DFT results

crystal & space group & case & theory & remark & defect formation energy [eV] \\
\hline
tetragonal HfTiNi$_2$Cu$_2$Ga$_2$ & P$\bar{4}$m2 & neutral vacancy on the hafnium sublattice (V$_\text{Hf}$), 32-atom supercell, elemental reference states & DFT (r2SCAN) & - & 0.88 \\
Sr2PdNi3Sn4 & P-4m2 & neutral Sn vacancy (site 2 of 3), 30-atom cell, from the pure elements & DFT (r2SCAN) & - & 2.16 \\
tetragonal LaAu$_2$Ge$_2$ & P4/nmm & neutral oxygen at an interstitial site (O$_\text{i}$), 40-atom supercell, elemental reference states & SevenNet-l3i5 (machine-learned potential) & - & -2.17 \\
rhombohedral ordered W$_{0.5}$Mo$_{0.5}$ & R3 & neutral vacancy on the molybdenum sublattice (V$_\text{Mo}$) (12-fold site), 32-atom host supercell, Mo-rich regime & DFT (r2SCAN) & - & 3.78 \\
La5AgTe8 & I-4 & neutral Ag-on-Te antisite (site 1 of 2), 28-atom cell, from the pure elements & DFT (r2SCAN) & - & 2.80 \\
Ta2Sn3SSe9 & P3m1 & neutral Ta vacancy (site 1 of 2), 45-atom cell, from the pure elements & rev-vdW-DF2 & - & 2.88 \\
tetragonal RuCu$_3$Zn$_4$ & P4/mmm & neutral ruthenium-on-copper antisite (Ru$_\text{Cu}$) (site 3 of 3), 32-atom supercell, elemental reference states & DFT-PBEsol & - & 0.68 \\
Nb5S2 & P-1 & neutral C interstitial, 28-atom cell, S-rich & r2SCAN+D3(BJ) & - & -0.66 \\
trigonal Zr$_6$SnBi$_2$ & P31m & neutral bismuth-on-zirconium antisite (Bi$_\text{Zr}$) (4-fold site), 27-atom supercell, elemental reference states & DFT (r2SCAN) & - & 2.51 \\
hexagonal Sc$_5$Ir$_3$ & P6$_3$/mcm & neutral hydrogen at an interstitial site (H$_\text{i}$), 32-atom host supercell, Ir-rich regime & hybrid DFT (HSE06) & doubtful: it includes the strain energy of another functional's geometry & -0.80 \\
tetragonal ordered Hf$_{0.5}$Zr$_{0.5}$Zn & P4/mmm & neutral zinc-on-hafnium antisite (Zn$_\text{Hf}$), 32-atom supercell, elemental reference states & DFT (r2SCAN) & - & 0.74 \\
rhombohedral TiSi$_5$C$_6$ & R3 & neutral carbon-on-silicon antisite (C$_\text{Si}$) (site 1 of 3), 48-atom supercell, elemental reference states & r2SCAN+rVV10 & doubtful: it includes the strain energy of another functional's geometry & 4.35 \\
triclinic Sr$_3$PdGa$_3$ & P$\bar{1}$ & neutral hydrogen at an interstitial site (H$_\text{i}$), 28-atom supercell, elemental reference states & vdW-DF-cx & doubtful: it includes the strain energy of another functional's geometry & -0.51 \\
orthorhombic YInZnS$_3$ & Cmcm & neutral yttrium-on-zinc antisite (Y$_\text{Zn}$), 36-atom supercell, elemental reference states & DFT (r2SCAN) & doubtful: the cell's symmetry or starting geometry may have kept it from a lower structure & -1.36 \\
monoclinic Mn$_2$SnS$_6$ & C2/m & neutral vacancy on the sulfur sublattice (V$_\text{S}$) (next to 1 Mn and 2 Sn), 27-atom supercell, elemental reference states & hybrid DFT (HSE06) & doubtful: it includes the strain energy of another functional's geometry & 1.24 \\
rhombohedral Sc$_4$AgZn$_2$Al & R$\bar{3}$m & neutral vacancy on the zinc sublattice (V$_\text{Zn}$), 32-atom supercell, elemental reference states & PET-OMat-S (machine-learned potential) & - & 1.57 \\